Simulation summary

amorphous gallium-zinc oxide (2:1 Ga:Zn), O atom (bonded to 2 Ga and 2 Zn at 1.91 to 2.10 Å), pristine, quenched model 7; LAK on r2SCAN geometries (remark: such values missed their lab check; a learned potential made the glass); nuclear quadrupole coupling constant C_Q of ¹⁷O: 3.01 MHz
amorphous InGaZnO4 of low density (5.53 g/cm³), O atom (bonded to 1 In and 2 Ga; 3.35 Å from the defect) at an O vacancy with one H 2.7 Å away (charge -1; as H on metal; the missing O was bonded to 2 In and 1 Zn; the metals nearest to the vacant site are Zn at 1.7 Å, In at 1.7 Å, In at 2.3 Å, Zn at 3.2 Å and In at 3.3 Å); LAK on r2SCAN geometries (remark: such values missed their lab check; a learned potential made the glass; metals trap two of the electrons, and in HSE06 such forms are almost never as stable as charge +1); nuclear quadrupole coupling constant C_Q of ¹⁷O: 3.45 MHz
amorphous In-Ga-Zn oxide (In:Ga:Zn = 2:1:1), O atom (bonded to 2 In and 1 Ga; to 3 In and 1 Ga without the defect; 3.26 Å from the defect) at an O vacancy holding one H (charge -1; as H on metal; the missing O was bonded to 1 In, 2 Ga and 1 Zn; nearest metals Ga at 1.6 Å, Ga at 1.6 Å, Zn at 2.1 Å, In at 2.1 Å and In at 3.7 Å); DFT (r2SCAN) (remark: such values missed their lab check; a learned potential made the glass; it may ionize in a larger cell; metals trap two of the electrons, and in HSE06 such forms are almost never as stable as charge +1); nuclear quadrupole coupling constant C_Q of ¹⁷O: 3.81 MHz; asymmetry parameter η of the electric field gradient tensor: 0.81
a-InGaZnO (In:Ga:Zn = 1:2:1), O atom (bonded to 2 Ga and 1 Zn at 1.83 to 1.99 Å), pristine, quenched model 6; LAK on r2SCAN geometries (remark: such values missed their lab check; a learned potential made the glass); nuclear quadrupole coupling constant C_Q of ¹⁷O: -4.65 MHz
a-InGaZnO (In:Ga:Zn = 5:1:6), O atom (bonded to 2 In and 2 Zn; 2.96 Å from the defect) at an O vacancy (charge 0; the missing O was bonded to 1 In and 2 Zn; nearest metals In at 1.3 Å, Zn at 1.7 Å, Zn at 2.7 Å, Zn at 2.8 Å and Zn at 3.2 Å); DFT (r2SCAN) (remark: such values missed their lab check; a learned potential made the glass; includes a lasting rearrangement of the glass; the sign means little, as η is near 1); nuclear quadrupole coupling constant C_Q of ¹⁷O: 3.95 MHz; asymmetry parameter η of the electric field gradient tensor: 0.95
amorphous indium-zinc oxide (2:1 In:Zn), O atom (bonded to 3 In; 2.59 Å from the defect) at an O vacancy holding two H (charge 0; as two H on metals; the missing O was bonded to 4 In; nearest metals In at 1.7 Å, In at 2.4 Å, In at 2.4 Å, In at 2.8 Å and Zn at 3.7 Å); DFT (r2SCAN) (remark: such values missed their lab check; a learned potential made the glass; includes a lasting rearrangement of the glass); nuclear quadrupole coupling constant C_Q of ¹⁷O: 4.38 MHz; asymmetry parameter η of the electric field gradient tensor: 0.14
amorphous gallium-zinc oxide (5:1 Ga:Zn), O atom (bonded to 4 Ga at 1.83 to 2.34 Å), pristine, quenched model 8; r2SCAN with semicore states (remark: such values missed their lab check; a learned potential made the glass); nuclear quadrupole coupling constant C_Q of ¹⁷O: -3.72 MHz
amorphous In-Zn oxide (In:Zn = 1:3), O atom (of a hydroxyl; neighbours Zn at 2.04 Å (which has 5 O), Zn at 2.10 Å (4 O), Zn at 2.15 Å (4 O), In at 2.63 Å (4 O); H at 0.988 Å; 0.99 Å from the defect) at interstitial H (charge -1; as a hydroxyl; nearest metals Zn at 2.3 Å, Zn at 2.4 Å, Zn at 2.5 Å, Zn at 2.5 Å and Zn at 2.5 Å); HSE06 on r2SCAN geometries (remark: such values missed their lab check; a learned potential made the glass; it may ionize in a larger cell; metals trap two of the electrons, and in HSE06 such forms are almost never as stable as charge +1); nuclear quadrupole coupling constant C_Q of ¹⁷O: -4.80 MHz; asymmetry parameter η of the electric field gradient tensor: 0.24
a-InGaZnO (In:Ga:Zn = 4:1:1), O atom (bonded to 2 In and 1 Zn; 2.57 Å from the defect) at an O vacancy holding one H (charge +1; as H on metal; the missing O was bonded to 3 In; nearest metals In at 2.1 Å, In at 2.2 Å, In at 2.2 Å, In at 3.0 Å and In at 3.5 Å); LAK on r2SCAN geometries (remark: such values missed their lab check; a learned potential made the glass); nuclear quadrupole coupling constant C_Q of ¹⁷O: 5.89 MHz
a-InGaZnO (In:Ga:Zn = 2:1:2), O atom (bonded to 2 Ga and 1 Zn at 1.84 to 1.93 Å), pristine, quenched model 6; LAK on r2SCAN geometries (remark: such values missed their lab check; a learned potential made the glass); nuclear quadrupole coupling constant C_Q of ¹⁷O: 4.39 MHz
amorphous In-Ga oxide (In:Ga = 1:2), O atom (bonded to 3 Ga; 3.65 Å from the defect) at interstitial H (charge -1; as a hydroxyl; nearest metals Ga at 2.5 Å, Ga at 2.6 Å, In at 2.7 Å, In at 3.2 Å and Ga at 3.2 Å); DFT (r2SCAN) (remark: such values missed their lab check; a learned potential made the glass; metals trap two of the electrons, and in HSE06 such forms are almost never as stable as charge +1); nuclear quadrupole coupling constant C_Q of ¹⁷O: 4.84 MHz; asymmetry parameter η of the electric field gradient tensor: 0.69
amorphous indium-gallium oxide (1:1 In:Ga), O atom (bonded to 4 In; to 5 In without the defect; 3.66 Å from the defect) at an O vacancy holding one H (charge +1; as H on metal; the missing O was bonded to 3 In and 1 Ga; nearest metals In at 2.5 Å, In at 2.5 Å, In at 2.7 Å, Ga at 2.7 Å and In at 3.0 Å); DFT (r2SCAN) (remark: such values missed their lab check; a learned potential made the glass; includes a lasting rearrangement of the glass); nuclear quadrupole coupling constant C_Q of ¹⁷O: -1.67 MHz; asymmetry parameter η of the electric field gradient tensor: 0.71
amorphous gallium-zinc oxide (1:5 Ga:Zn), O atom (bonded to 4 Zn; 2.88 Å from the defect) at an O vacancy (charge +2; the missing O was bonded to 1 Ga and 3 Zn; nearest metals Zn at 2.3 Å, Zn at 2.4 Å, Zn at 2.5 Å, Ga at 3.1 Å and Zn at 3.4 Å); LAK on r2SCAN geometries (remark: such values missed their lab check; a learned potential made the glass; includes a lasting rearrangement of the glass); nuclear quadrupole coupling constant C_Q of ¹⁷O: -0.75 MHz
amorphous indium-gallium oxide (2:1 In:Ga), O atom (bonded to 2 In and 1 Ga; 2.93 Å from the defect) at an O vacancy holding one H (charge -1; as H on metal; the missing O was bonded to 2 In and 2 Ga; nearest metals In at 1.9 Å, Ga at 1.9 Å, Ga at 2.1 Å, In at 2.6 Å and Ga at 3.5 Å); LAK on r2SCAN geometries (remark: such values missed their lab check; a learned potential made the glass; metals trap two of the electrons, and in HSE06 such forms are almost never as stable as charge +1); nuclear quadrupole coupling constant C_Q of ¹⁷O: 4.42 MHz
amorphous In-Ga oxide (In:Ga = 3:1), O atom (bonded to 2 In and 1 Ga; to 3 In and 1 Ga without the defect; 3.33 Å from the defect) at interstitial H (charge -1; as a hydroxyl; nearest metals In at 2.3 Å, In at 2.4 Å, In at 2.7 Å, In at 2.9 Å and In at 2.9 Å); HSE06 on r2SCAN geometries (remark: such values missed their lab check; a learned potential made the glass; metals trap two of the electrons, and in HSE06 such forms are almost never as stable as charge +1); nuclear quadrupole coupling constant C_Q of ¹⁷O: 3.46 MHz
a-InGaZnO (In:Ga:Zn = 1:3:6), O atom (bonded to 1 In, 1 Ga and 2 Zn; 2.99 Å from the defect) at an O vacancy (charge 0; the missing O was bonded to 1 Ga and 2 Zn; nearest metals Zn at 1.3 Å, Ga at 1.6 Å, Ga at 2.8 Å, Zn at 2.9 Å and Zn at 3.4 Å); HSE06 on r2SCAN geometries (remark: such values missed their lab check; a learned potential made the glass); nuclear quadrupole coupling constant C_Q of ¹⁷O: 1.64 MHz
a-InGaZnO (In:Ga:Zn = 10:1:1), O atom (bonded to 2 In and 1 Ga; 2.85 Å from the defect) at interstitial H (charge -1; as H on metal; nearest metals In at 1.8 Å, Ga at 2.3 Å, In at 2.9 Å, In at 2.9 Å and In at 3.7 Å); HSE06 on r2SCAN geometries (remark: such values missed their lab check; a learned potential made the glass; usually not the lowest form at this charge); nuclear quadrupole coupling constant C_Q of ¹⁷O: -4.37 MHz
amorphous indium-gallium oxide (1:5 In:Ga), O atom (bonded to 3 Ga; 3.18 Å from the defect) at interstitial H (charge -1; as H on metal; nearest metals Ga at 1.5 Å, In at 2.5 Å, Ga at 2.8 Å, Ga at 2.9 Å and Ga at 3.2 Å); HSE06 on r2SCAN geometries (remark: such values missed their lab check; a learned potential made the glass; usually not the lowest form at this charge); nuclear quadrupole coupling constant C_Q of ¹⁷O: 5.50 MHz
amorphous In-Zn oxide (In:Zn = 5:1), O atom (bonded to 3 In and 1 Zn at 2.13 to 2.27 Å), defect-free, quenched sample 5; r2SCAN with semicore states (remark: such values missed their lab check; a learned potential made the glass); nuclear quadrupole coupling constant C_Q of ¹⁷O: -2.81 MHz
a-InGaZnO (In:Ga:Zn = 2:3:1), O atom (bonded to 2 In and 1 Ga at 1.79 to 2.11 Å), pristine, quenched model 8; LAK on r2SCAN geometries (remark: such values missed their lab check; a learned potential made the glass); nuclear quadrupole coupling constant C_Q of ¹⁷O: 5.25 MHz
amorphous gallium-zinc oxide (1:2 Ga:Zn), O atom (bonded to 1 Ga and 2 Zn; 1.89 Å from the defect) at interstitial H (charge +1; as a hydroxyl; nearest metals Ga at 2.5 Å, Zn at 2.5 Å, Zn at 2.8 Å, Ga at 3.0 Å and Zn at 3.3 Å); DFT (r2SCAN) (remark: such values missed their lab check; a learned potential made the glass; includes a lasting rearrangement of the glass); nuclear quadrupole coupling constant C_Q of ¹⁷O: 3.89 MHz; asymmetry parameter η of the electric field gradient tensor: 0.46
amorphous form of Ga<sub>2</sub>O<sub>3</sub>, O atom (bonded to 3 Ga; 2.78 Å from the defect) at an O vacancy holding two H (charge +2; as one H on metal and a hydroxyl; the missing O was bonded to 3 Ga; nearest metals Ga at 1.7 Å, Ga at 2.1 Å, Ga at 2.9 Å, Ga at 3.3 Å and Ga at 3.4 Å); DFT (r2SCAN) (remark: such values missed their lab check; a learned potential made the glass); nuclear quadrupole coupling constant C_Q of ¹⁷O: 6.24 MHz; asymmetry parameter η of the electric field gradient tensor: 0.88
a-InGaZnO (In:Ga:Zn = 5:1:3), O atom (bonded to 3 In at 2.05 to 2.21 Å), pristine, quenched model 6; r2SCAN with semicore states (remark: such values missed their lab check; a learned potential made the glass); nuclear quadrupole coupling constant C_Q of ¹⁷O: 5.90 MHz
a-InGaZnO (In:Ga:Zn = 1:4:1), O atom (bonded to 3 Ga; 3.43 Å from the defect) at an O vacancy (charge +2; the missing O was bonded to 3 Ga; nearest metals Ga at 2.4 Å, Ga at 2.8 Å, Ga at 2.9 Å, Ga at 3.2 Å and Ga at 3.3 Å); DFT (r2SCAN) (remark: such values missed their lab check; a learned potential made the glass; includes a lasting rearrangement of the glass); nuclear quadrupole coupling constant C_Q of ¹⁷O: 5.83 MHz; asymmetry parameter η of the electric field gradient tensor: 0.32